DFT results

a (001)-oriented TiO2/HfO2 superlattice in the rutile structure (fully relaxed P21/c cell, repeat of 2 + 1 cation layers, referred to ideal rutile axes, a no longer than b) was studied in PBEsol (remark: the same calculation in PBEsol on the r2SCAN+rVV10 structure missed its lab check; the rutile cell can't hold a distortion that may lower it; functionals give different space groups), where its optical relative permittivity parallel to a equals 6.27, its optical dielectric constant along the b axis equals 6.15 and its cc component of the high-frequency dielectric tensor ε∞ equals 7.19.
Within B2GP-PLYP-D3(BJ)//ωB97X-D3(BJ), the gas-phase dissociative ionization e⁻ + Pt(MeCp)Me → PtMe + MeCp⁺ + 2 e⁻ (remark: not checked against measurements; a ground state's spin is unsure) is found to have a thermodynamic energy threshold E_thr at 0 K of 10.61 eV.
an isolated slab with 6 metal-atom layers built from bulk P21/c HfO2 in the (100) orientation (1 NH3(ads) per side per cell, cell area 27 Å²) was studied in one-shot HSE06 on r2SCAN+rVV10 orbitals and geometries (remark: not checked against measurements; sensitive to the arrangement of H; the k-mesh can miss a band edge), where its electron affinity E_vac − EC (bulk EC, avg. of both faces) equals 0.83 eV.
the gas-phase reaction TaMe5 → TaMe4 + Me was studied in PBE0-D3(BJ), where its bond-breaking enthalpy at 298 K equals 229.8 kJ/mol and its ΔrS(298 K, 1 bar) equals 183 J/(mol K).
Within LAK on r2SCAN geometries, an O atom (bonded to 2 Ga and 2 Zn; 3.63 Å from the defect) at interstitial H (charge -1; as a hydroxyl; nearest metals Zn at 2.4 Å, Zn at 2.5 Å, In at 2.7 Å, In at 2.8 Å and Ga at 3.2 Å) in InGaZnO4 quenched into the amorphous state at 270 K ps⁻¹ (remark: such values missed their lab check; a learned potential made the glass; metals trap two of the electrons, and in HSE06 such forms are almost never as stable as charge +1) is found to have a NQCC C_Q for ¹⁷O of -2.87 MHz.
Within r²SCAN, an O atom (bonded to 2 In and 2 Zn; 3.06 Å from the defect) at an O vacancy holding one H (charge +1; as H on metal; the missing O was bonded to 3 In and 1 Ga; nearest metals In at 2.0 Å, In at 2.2 Å, In at 2.3 Å, Ga at 2.8 Å and Zn at 3.2 Å) in amorphous oxide with a metal composition of In:Ga:Zn = 3:1:2 (remark: not checked against measurements; a learned potential made the glass; without the cell's charged background, about 0.2 eV higher per unit of positive charge; with the core hole its sign may differ) is found to have an initial-state O 1s core-level binding energy shift relative to the O average in the defect-free film of 0.54 eV and an initial-state O 1s core-level binding energy shift relative to the same atom in the defect-free structure of 0.02 eV.
Within r2SCAN+rVV10, the reaction Ga* + 3 CH3OH(g) → Ga vacancy holding 3 H + Ga(OCH3)3(g) at a top Ga atom (originally bonded to 3 O) on bare β-Ga2O3(010) (1.37 nm² cell) (remark: this method missed its lab check on which materials etch; the surface is metastable, as it has a lower form) is found to have an overall reaction energy, normalised to the number of atoms removed of -1.96 eV.
The recoil ejection of SiCl from the surface of Cl-passivated Si(111) (one Cl per top-layer Si) (kick 50° from the outward normal at a random open azimuth to the group SiCl as a whole, which has 3 Si-Si bonds to the surface and whose Si lies 2.06 Å below the highest atom, 1.15 nm² cell at 0 K) was studied in r2SCAN molecular dynamics (remark: this method missed its lab check on differences between elements' cohesive energies; it probably has to squeeze past another atom; the threshold for a recoil of one of its atoms alone could be quite different), where its minimum recoil energy for ejection equals 8.36 eV and its threshold recoil energy as a multiple of the removal energy without relaxation equals 1.36.